{"compound": "Ca2RuPt3Si4", "space_group": "P-4m2", "method": "r²SCAN", "nearest neighbours (Pt–Si) [Å]": 2.42, "nearest neighbours (Ru–Si) [Å]": 2.42, "nearest neighbours (Ca–Pt) [Å]": 3.16}
{"compound": "TiO2", "space_group": "P3121", "method": "r²SCAN", "nearest neighbours (Ti–O) [Å]": 1.81}
{"compound": "Ba2AuTeSe5", "space_group": "Cmc21", "method": "r2SCAN+rVV10", "nearest neighbours (Au–Se) [Å]": 2.48, "nearest neighbours (Te–Se) [Å]": 2.62, "nearest neighbours (Ba–Se) [Å]": 3.17}
{"compound": "ScHfPd2", "space_group": "Fm-3m", "method": "r²SCAN", "nearest neighbours (Hf–Pd) [Å]": 2.86, "nearest neighbours (Sc–Pd) [Å]": 2.86}
{"compound": "C10H8Cl2CoN2", "space_group": "P-1", "method": "r2SCAN+rVV10", "nearest neighbours (H–C) [Å]": 1.08, "nearest neighbours (N–C) [Å]": 1.34, "nearest neighbours (N–Co) [Å]": 2.06, "nearest neighbours (Co–Cl) [Å]": 2.27}
{"compound": "CsCuCdO2", "space_group": "P2/c", "method": "r²SCAN", "nearest neighbours (Cu–O) [Å]": 1.82, "nearest neighbours (Cd–O) [Å]": 2.26, "nearest neighbours (Cs–O) [Å]": 3.13}
{"compound": "CrRh6Zn5", "space_group": "Cmmm", "method": "r²SCAN", "nearest neighbours (Cr–Rh) [Å]": 2.57, "nearest neighbours (Rh–Zn) [Å]": 2.58}
{"compound": "Cu5Au7Sn", "space_group": "Imm2", "method": "r²SCAN", "nearest neighbours (Cu–Cu) [Å]": 2.52, "nearest neighbours (Cu–Au) [Å]": 2.60, "nearest neighbours (Au–Sn) [Å]": 2.90}
{"compound": "Nb6MoRu5", "space_group": "Immm", "method": "r²SCAN", "nearest neighbours (Nb–Ru) [Å]": 2.69, "nearest neighbours (Nb–Mo) [Å]": 2.71}
{"compound": "La4CBiSb", "space_group": "Cmcm", "method": "r2SCAN+rVV10", "nearest neighbours (La–C) [Å]": 2.39, "nearest neighbours (La–Sb) [Å]": 3.29, "nearest neighbours (La–Bi) [Å]": 3.38}
{"compound": "B2 HfPt", "space_group": "Pm-3m", "method": "r²SCAN", "nearest neighbours (Hf–Pt) [Å]": 2.87}
{"compound": "Co6IrPt", "space_group": "P-6m2", "method": "r²SCAN", "nearest neighbours (Co–Co) [Å]": 2.48, "nearest neighbours (Co–Ir) [Å]": 2.57, "nearest neighbours (Co–Pt) [Å]": 2.58}